DFT results

Q: What does DFT-r2SCAN give for MoWSe$_{3}$Te in P3m1, no. 156 (remark: doubtful: it includes the strain energy of another functional's geometry)?
A: The E$_{form}$ is -0.51 eV atom⁻¹.

Task: estimate the PW91 result for AgLi in Cmcm, no. 63 (remark: doubtful: it includes the strain energy of another functional's geometry).
Answer: E$_{form}$ -0.19 eV atom⁻¹

Task: estimate the WC result for TiZrO4 in Cmmm.
Answer: E$_{form}$ -3.44 eV atom⁻¹
As measured, TiZrO4 (Pbcn) has a formation enthalpy of -2024.1 kJ/mol, or -3.4964 eV/atom (298 K).

Task: estimate the PET-OMat-S (machine-learned potential) result for VZr3N4 in Cmmm.
Answer: E$_{form}$ -1.56 eV atom⁻¹

Q: What does DFT-PBE give for Pb$_{4}$MgSe$_{3}$Te$_{2}$ in Cm, no. 8?
A: The E$_{form}$ is -0.58 eV atom⁻¹.

Q: What does DFT (LDA) give for ReTaS$_{2}$Se$_{2}$ in P3m1, no. 156 (remark: doubtful: it includes the strain energy of another functional's geometry)?
A: The E$_{form}$ is -0.68 eV atom⁻¹.

Task: estimate the PET-OMat-S (machine-learned potential) result for Ni2Cu3Al3 in P-6m2.
Answer: E$_{form}$ -0.27 eV atom⁻¹

Task: estimate the revTPSS result for Hg$_{3}$PO$_{4}$Cl in P2$_{1}$3, no. 198 (remark: doubtful: it includes the strain energy of another functional's geometry).
Answer: E$_{form}$ -1.10 eV atom⁻¹

Q: What does MACE-MPA-0 (machine-learned potential) give for L12 Cu$_{3}$Fe (remark: not the ground state)?
A: The E$_{form}$ is 0.19 eV atom⁻¹.

Q: What does DFT-PBEsol give for Sr2ZrSnO6 in Fm-3m?
A: The E$_{form}$ is -2.86 eV atom⁻¹.

Q: What does rev-vdW-DF2 give for InPdAu$_{2}$ in Pmmm, no. 47?
A: The E$_{form}$ is -0.27 eV atom⁻¹.

Task: estimate the PBE+D3(BJ) result for Mg$_{3}$Sb$_{2}$ in P$\bar{3}$m1, no. 164.
Answer: E$_{form}$ -0.37 eV atom⁻¹
Experiment gives it a formation enthalpy of -313 kJ/mol (trigonal, 298 K).

Q: What does DFT (LDA) give for CuNiCo$_{2}$ in P$\bar{6}$m2, no. 187 (remark: doubtful: it includes the strain energy of another functional's geometry)?
A: The E$_{form}$ is 0.13 eV atom⁻¹.

Task: estimate the DFT (LDA) result for 2H-SiC.
Answer: E$_{form}$ -0.27 eV atom⁻¹
In the lab, SiC (3C, F-43m) shows a formation enthalpy of -62.7 kJ/mol (298 K).

Q: What does DFT-PBEsol give for CdMnZnTe3 in Imm2?
A: The E$_{form}$ is -0.22 eV atom⁻¹.

Q: What does RPBE give for Sn$_{2}$CSe$_{6}$ in C222, no. 21 (remark: doubtful: it includes the strain energy of another functional's geometry)?
A: The E$_{form}$ is 0.24 eV atom⁻¹.

Q: What does DFT-r2SCAN give for GaLiF$_{4}$ in R$\bar{3}$m, no. 166 (remark: doubtful: it includes the strain energy of another functional's geometry)?
A: The E$_{form}$ is -2.77 eV atom⁻¹.

Task: estimate the DFT-r2SCAN result for SnPbCu$_{2}$Te$_{5}$ in P3m1, no. 156 (remark: doubtful: it includes the strain energy of another functional's geometry).
Answer: E$_{form}$ -0.10 eV atom⁻¹

Q: What does DFT-PBEsol give for YGa$_{2}$Sc$_{2}$N$_{5}$ in I$\bar{4}$m2, no. 119?
A: The E$_{form}$ is -1.15 eV atom⁻¹.

Q: What does DFT-PBE give for In$_{5}$PAsSb$_{3}$ in R3m, no. 160 (remark: doubtful: it includes the strain energy of another functional's geometry)?
A: The E$_{form}$ is -0.12 eV atom⁻¹.

Task: estimate the rSCAN result for Cu$_{2}$MgSe$_{2}$ in P$\bar{4}$m2, no. 115.
Answer: E$_{form}$ -0.58 eV atom⁻¹

Task: estimate the PET-OMAD-S (machine-learned potential) result for Al$_{3}$As$_{2}$Sb in P3m1, no. 156.
Answer: E$_{form}$ -0.30 eV atom⁻¹

Q: What does PET-MAD-S 1.6 (machine-learned potential) give for SnCuPd$_{2}$ in P$\bar{6}$m2, no. 187?
A: The E$_{form}$ is -0.13 eV atom⁻¹.

Task: estimate the DFT-PBE result for GaAuTe$_{2}$ in R3m, no. 160.
Answer: E$_{form}$ -0.19 eV atom⁻¹